First-principles data

a shorted capacitor of polar (Pca21) Hf0.5Zr0.5O2 (001) between Ti-ended TiN(111) electrodes, 8 cation planes thick, ordered alloy, rock-salt TiN strained to fit the film, abrupt single-domain model, polarization counted from cubic fluorite, polarized from bottom to top, with one added O atom between cation planes 1 and 2 from the bottom, one per 79 Å², neutral cell by PBEsol on r2SCAN+rVV10 geometries (remark: not checked against measurements; the film became distorted at an interface) → formation energy of the inserted oxygen atom relative to O2 at 0 K, uncorrected -2.47 eV
polar Pca2_1 Hf0.5Zr0.5O2(001) slab between the (110) faces of two molybdenum electrodes shorted together, 8 cation planes thick, ordered alloy, bcc Mo strained to fit the film, abrupt single-domain model, polarization counted from cubic fluorite, polarized from bottom to top, with one added O atom in the bottom electrode, one per 79 Å², neutral cell by r2SCAN+rVV10 (remark: not checked against measurements) → formation energy of the inserted oxygen atom relative to O2 at 0 K, uncorrected -1.95 eV, electron donation from the defect to the bottom electrode (BE) atoms by Bader partitioning -1.27, electrons transferred from defect to top-electrode atoms (Bader) 0.00, Bader charge of the added O -1.14 e, depth of the added O past the electrode's first metal plane 0.87 Å